First-principles data

- ScRhCu2 (P21/m): r2SCAN meta-GGA volume per atom 14 Å³ per atom
- AlPO4 (I4_1/amd): DD-RSH-CAM computed difference between the lowest direct and fundamental band gaps (E_dir − E_g) in DD-RSH-CAM 0.00 eV
- SnCo8Fe7 (I4/mmm): r2SCAN meta-GGA volume per atom 12 Å³ per atom
- Li10Fe6VP8O32 (P1): r²SCAN+U (remark: the magnetic order is undecided) magnetic moment per atom 0.1 μB per atom